DFT results

Calculations on AlInGa₂O₆ (R3, rhombohedral) with PBEsol yield a computed min. direct gap of 2.416 eV.
With PBE, we obtain for PbB$_{2}$SiO$_{6}$ (#148) (on the lattice of PbB2GeO6) a computed min. direct gap of 4.265 eV.
Calculations on GeSi$_{2}$ (#8) (+2% uniaxial strain along [010]) with GFN1-xTB (tight binding) yield a computed min. direct gap of 0.362 eV.
Calculations on W3CrO12 (R-3) with PBE (remark: doubtful: the gap is so narrow that the bands may be crossed or inverted) yield a computed min. direct gap of 0.097 eV.